Calculated properties

| formula | symmetry | case | functional | remark | distance from the La atom to its nearest neighbour, N (charge +1) [Å] | displacement of the La atom from the lattice site (charge +1) [Å] |
|---|---|---|---|---|---|---|
| α-Si3N4 | P31c | La on Si's site, on the 6c site with 4 N neighbours at a mean 1.74 Å | DD-RSH-CAM | this charge state isn't settled | 2.36 | 2.32 |